First-principles data

- trigonal Ga1 N3 Sc2 (P-3m1), ε<sub>biax</sub> = +1.2% in the (0001) plane: r2SCAN hole mass (harmonic mean over directions) 0.681 m_e, energy relative to the unstrained cell 4.927 meV/atom, mean in-plane stress, positive in tension 6.014 GPa
- rhombohedral Fe8 Ta1 Zr3 (R3m): PBE computed gap between filled and empty bands at the mesh's k-points, which can be wider than the band gap (0 if under 0.1 eV) 0.00 eV